| Formula | Symmetry | Case | Functional | Lowest zone-center optical phonon frequency (negative if imaginary) [1/cm] |
|---|---|---|---|---|
| Pb3GeSe4 | P4/mmm | - | SevenNet-0 (machine-learned potential) | -124.0 |
| KScSn2O6 | P4/mmm | - | r2SCAN | -267.0 |
| cristobalite-like boron arsenate | - | - | PBE | 198.1 |
| AuTlTe2 | I-4m2 | -1.5% biaxial strain in the (001) plane | PBEsol | 40.72 |
| TiTaRu2 | P4/mmm | under uniaxial strain of +2% in the [001] direction | PET-OMat-S (machine-learned potential) | 122.2 |
| zinc-blende SiGe | F-43m | -1.5% biaxial strain in the (001) plane | PBEsol | 412.6 |
| Li2AuGa | F-43m | P = 5 GPa | PBE | 148.2 |
| GeSSe | P3m1 | - | PBE+D3(BJ) | 143.3 |